Computed values

crystal, symmetry, theory, remark, ω_max(Γ) [1/cm]
In3Al3NP5, "P3m1, #156", CHGNet 0.3.0 (machine-learned potential), without LO-TO splitting, 358